First-principles data

The etch step *TiCl2 + HCl(g) → *TiCl2-Cl + H (on 1 O), where Cl is shared with Ti (HCl splitting its H-Cl bond) on (110)-oriented rutile TiO2 whose chlorinated surface holds 2.6 terminal and 2.6 bridging Cl ligands per square nanometre (at a site where one Ti atom starts bonded to O at 1.83, O at 1.84, O at 1.96, O at 2.01, Cl at 2.47, Cl at 2.50 Å, 1.15 nm² cell) was studied in r2SCAN+rVV10 (remark: includes the strain of a crowded layer; sensitive to the slab's thickness; the saddle covers only a later part of the step), where its Ti-Cl separation at the saddle point (bond formed in the reaction) equals 2.85 Å, its chlorine-hydrogen distance in the transition-state geometry, for the bond that breaks equals 1.39 Å and its ω_imag at the TS, lower bound on its absolute value equals 305 cm-1.